r2SCAN gives the (S_O + W_Hf) complex in monoclinic hafnium oxide (remark: S_O–W_Hf(+8) may not be converged; the host may rearrange around S_O–W_Hf(+8); a level of S_O–W_Hf may be missing) a metastable ε(+7/+8) − E_v of 0.37 eV.